At the HSE06 on r²SCAN geometries level, an O atom (bonded to 3 In and 1 Zn; 3.81 Å from the defect) at an O vacancy (charge 0; the missing O was bonded to 1 In, 1 Ga and 1 Zn; nearest metals Ga at 1.4 Å, In at 1.8 Å, Zn at 2.4 Å, Zn at 3.2 Å and Zn at 3.3 Å) in non-crystalline In–Ga–Zn oxide with [In]:[Ga]:[Zn] = 1:1:2 (remark: such values missed their lab check; a learned potential made the glass) shows a ¹⁷O QCC (C_Q) of 2.80 MHz.

According to r²SCAN+rVV10//rev-vdW-DF2, N2H4(ads) → NH2NH(ads) + H(ads) on Rh(111) at a NH precoverage of 4.0 nm⁻² (cell cross-section 1.01 nm^2) (remark: the same calculation in rev-vdW-DF2 missed its lab check on clean surfaces' barriers; any barrier to entering the layer is left out; the slab's lower magnetic state isn't used) has an ETS relative to the gas-phase reactant of -0.60 eV.

According to optB88-vdW//rev-vdW-DF2, a layer of O(ads) on N-terminated ε-TaN(10-11) (cell cross-section 1.12 nm^2) (remark: not checked against measurements; the surface itself rearranges; lies above a mixture of thinner and denser layers in rev-vdW-DF2; may be far too high, as forms that rebuild the surface were set aside) has an E_f per adsorbate at 13.4 nm⁻² (average, referenced to O2(g)) of -3.35 eV.

At the r²SCAN+rVV10 level, a freestanding (001)-oriented monoclinic Hf0.5Zr0.5O2 (P21/c) thin film with a thickness of 2 cation layers (Hf and Zr ordered in alternating planes, 2 × (O → 2 F) per face per 27 Å² surface cell) (remark: not checked against measurements) shows a mean cation Bader charge QB in cation layer 1 from the higher-vacuum-level side of 2.76 e and a mean cation Bader charge QB in cation layer 2 from the higher-vacuum-level side of 2.76 e.